Compound	Symmetry	Theory	Formation energy [eV/atom]
NbV3Se8	C2/m, monoclinic	DFT-r2SCAN	-0.80